We ran MS-PBEl on a GaAl3BAs5(11-20) slab (R3m) (5.8 Å thick) and found that its E_vac − E_CBM is 4.67 eV.
We ran rev-vdW-DF2 on a sheet of InSbS (Cm) (1 layer) (remark: doubtful) and found that its E_vac − E_CBM is 5.38 eV.
We ran DFT-r2SCAN on a Pb5SnS4Se2(10-10) slab (P-3m1) (3.6 Å thick) and found that its E_vac − E_CBM is 3.67 eV.
We ran DFT-PBEsol on a GaAl4As2Sb3(010) slab (Cm) (6.3 Å thick) and found that its E_vac − E_CBM is 4.99 eV.
We ran DFT (LDA) on the (010) face of lapieite (CuNiSbS3) (11.1 Å thick) and found that its E_vac − E_CBM is 5.09 eV.
We ran r²SCAN+D3(BJ) on a 2D form of As2OS2 (P1) (2-layer stack) and found that its E_vac − E_CBM is 3.91 eV.
We ran r²SCAN+SOC on a FrGaP(100) slab (Immm) (3.9 Å thick) and found that its E_vac − E_CBM is 1.91 eV.
When an In5P2As2Sb(010) slab (Cm) (4.3 Å thick) is calculated with HISS, the E_vac − E_CBM is 3.32 eV.
When a KScSe2(11-20) slab (R3m) (5.9 Å thick) is calculated with DFT-PBEsol, the E_vac − E_CBM is 3.05 eV.
We ran r²SCAN+D3(BJ)-ATM on the (010) surface of Ca2ScOsO6 (P21/c) (11.2 Å film) (remark: not the ground state) and found that its E_vac − E_CBM is 4.05 eV.
When a GaAlBAs3(100) slab (Imm2) (11.3 Å thick) is calculated with DFT-HSE06, the E_vac − E_CBM is 4.51 eV.
When a SrRhO6At(11-20) slab (P312) (5.4 Å thick) is calculated with SCAN, the E_vac − E_CBM is 4.44 eV.
When a Ga3N2P(10-10) slab (P31m) (5.1 Å thick) is calculated with DFT-HSE06, the E_vac − E_CBM is 4.09 eV.
We ran BEEF-vdW on a La2CrO6(001) slab (C2/c) (12.0 Å thick) and found that its E_vac − E_CBM is 3.49 eV.
We ran DFT-r2SCAN on an Ag2B2SSe3(100) slab (C2) (13.5 Å thick) and found that its E_vac − E_CBM is 3.86 eV.
We ran GAM on a RbAu2PSe4(010) slab (I222) (12.0 Å thick) and found that its E_vac − E_CBM is 3.39 eV.
We ran MS-B86bl on a sheet of Te2SeO7 (Pmn21) (1 layer) and found that its E_vac − E_CBM is 4.66 eV.
When a 2D form of MoSeTe (Pnnm) (2-layer stack) is calculated with r²SCAN+D3(BJ), the E_vac − E_CBM is 3.87 eV.
We ran PBEsol+D3(BJ) on a CdAlSbS(11-20) slab (R3m) (4.3 Å thick) and found that its E_vac − E_CBM is 3.19 eV.
We ran DFT-HSE06 on the (11-20) surface of LaTlSSe (R3m) (10.7 Å film) and found that its E_vac − E_CBM is 2.37 eV.
We ran DFT-PBEsol on V_Mo^{×} in a sheet of CoTeMoO6 (36 atoms/cell) (remark: not the ground state; doubtful) and found that its E_vac − E_CBM is 5.32 eV.
When the (010) surface of In2ZrF6 (C2/m) (7.7 Å film) is calculated with DFT-PBEsol, the E_vac − E_CBM is 3.47 eV.
We ran optB86b-vdW on a RaAs2O6(10-11) slab (P-31m) (10.4 Å thick) and found that its E_vac − E_CBM is 3.64 eV.
We ran r²SCAN+rVV10+SOC on a 2D form of antimony sulfide (Sb2S3) (P21/c) (2-layer stack) and found that its E_vac − E_CBM is 3.85 eV.